Si3CGe2 (space group P3m1) by PBEsol => density of states within about 0.4 eV of the Fermi level 0.141 states/eV per atom
rock-salt scandium arsenide (space group Fm-3m), neutral Sc vacancy defect (Vac_Sc), 32-atom cell by PBE => density of states within about 0.4 eV of the Fermi level 0.254 states/eV per atom
Zr2Ti2C3N (space group R3m), Nb-for-Ti substitution (Nb_Ti) (next to 6 C), 25% Nb by revTPSS => density of states within about 0.4 eV of the Fermi level 0.245 states/eV per atom
ZrAl3 (zirconium trialuminide) (space group C2/m) by PBE => density of states within about 0.4 eV of the Fermi level 0.266 states/eV per atom
W2B (ditungsten boride) (space group I4/mcm), neutral interstitial H atom (H_i), under -2% of biaxial strain in the (001) plane, 24-atom cell by PBE => density of states within about 0.4 eV of the Fermi level 0.524 states/eV per atom
TiMoS2Se2 (space group P3m1), neutral antisite Mo on the Ti sublattice (Mo_Ti), 24-atom cell by GFN1-xTB (tight binding) (remark: doubtful: it relaxed to a cell whose proportions differ from the given one's by over 8%) => density of states within about 0.4 eV of the Fermi level 0.542 states/eV per atom
SnSi3Ge3C (space group Cm) by r2SCAN => density of states within about 0.4 eV of the Fermi level 0.146 states/eV per atom
PbSiGe2 (space group R3m), Bi substituting for Pb, 1 in 7 by SCAN => density of states within about 0.4 eV of the Fermi level 0.178 states/eV per atom
TaMoS4 (space group P-6m2) by optB88-vdW (remark: doubtful) => density of states within about 0.4 eV of the Fermi level 0.332 states/eV per atom
4H-Cu (space group P63/mmc), neutral Cu vacancy (site 1 of 2), 36-atom cell by rSCAN => density of states within about 0.4 eV of the Fermi level 0.275 states/eV per atom
hcp lithium, neutral interstitial H atom (H_i), 48-atom cell by PBE => density of states within about 0.4 eV of the Fermi level 0.431 states/eV per atom
SrPd2BiP (space group Fmm2) by SCAN => density of states within about 0.4 eV of the Fermi level 0.449 states/eV per atom
SnCdTe2 (space group R-3m), neutral Te vacancy defect (Vac_Te), 28-atom cell by optB88-vdW (remark: doubtful) => density of states within about 0.4 eV of the Fermi level 0.265 states/eV per atom
MnP-type palladium monosilicide (space group Pnma) by r2SCAN => density of states within about 0.4 eV of the Fermi level 0.267 states/eV per atom
PbSrNb2O6 (space group Cmmm) by PBE => density of states within about 0.4 eV of the Fermi level 0.320 states/eV per atom
Hf2Ti3N5 (space group I4/mmm), O substituting for N (next to 6 Ti), 20% O by PW91 => density of states within about 0.4 eV of the Fermi level 0.418 states/eV per atom
TiZnGa2 (space group P4/mmm), neutral antisite Zn on the Ti sublattice (Zn_Ti), 32-atom cell by PBE => density of states within about 0.4 eV of the Fermi level 0.400 states/eV per atom
HfVMo2 (space group P2/m), Ta-for-vanadium substitution (Ta_V), 12.5% Ta by PBEsol => density of states within about 0.4 eV of the Fermi level 1.018 states/eV per atom
Sn3SiGe4 (space group P3m1), neutral Ge vacancy defect (Vac_Ge) (site 2 of 4), 32-atom cell by optB88-vdW => density of states within about 0.4 eV of the Fermi level 0.234 states/eV per atom
TaNbW2S8, 2D sheet by PBEsol => density of states within about 0.4 eV of the Fermi level 0.420 states/eV per atom
ScZrGa2Ge2 (space group C2), Mn-for-Sc substitution (Mn_Sc), 1 in 6 by r2SCAN => density of states within about 0.4 eV of the Fermi level 0.415 states/eV per atom, spin polarisation near the Fermi level 1.42 %, net spin moment of the cell 3.28 μB, largest spin moment on one atom 3.753 μB
Ru3CoAl6 (space group P3m1), neutral Co interstitial (Co_i), 30-atom cell by MS2 => density of states within about 0.4 eV of the Fermi level 0.511 states/eV per atom
B11 TiAu (space group P4/nmm), neutral Au vacancy defect (Vac_Au), 32-atom cell by PBE => density of states within about 0.4 eV of the Fermi level 0.669 states/eV per atom
Na5Cd2As3 (space group I4/mmm), Ba substituting for Na (11-fold site), 20% Ba by r2SCAN => density of states within about 0.4 eV of the Fermi level 0.265 states/eV per atom
TaWSSe3 (space group P3m1) by rev-vdW-DF2 (remark: doubtful) => density of states within about 0.4 eV of the Fermi level 0.384 states/eV per atom
Ba3Ac (space group P6_3/mmc), La-for-Ba substitution (La_Ba), 1 in 18 by PBEsol => density of states within about 0.4 eV of the Fermi level 1.685 states/eV per atom
hcp Sr (space group P63/mmc) by PBE => density of states within about 0.4 eV of the Fermi level 1.408 states/eV per atom
CoCu2S4 (space group Imma) by TPSS => density of states within about 0.4 eV of the Fermi level 0.656 states/eV per atom
Ag2NiSn (space group P4/nmm), neutral Ag-on-Sn antisite, 32-atom cell by r2SCAN => density of states within about 0.4 eV of the Fermi level 0.440 states/eV per atom
NbWSe4 (space group P-6m2), neutral antisite Nb on the W sublattice (Nb_W), 24-atom cell by r2SCAN (remark: doubtful) => density of states within about 0.4 eV of the Fermi level 0.501 states/eV per atom
PdZnAl4 (space group R-3m), In-for-Zn substitution (In_Zn), 1 in 4 by TPSS => density of states within about 0.4 eV of the Fermi level 0.308 states/eV per atom
ZrTiS2Se2 (space group P-3m1), neutral Se vacancy defect (Vac_Se), 24-atom cell by LDA (remark: doubtful) => density of states within about 0.4 eV of the Fermi level 0.391 states/eV per atom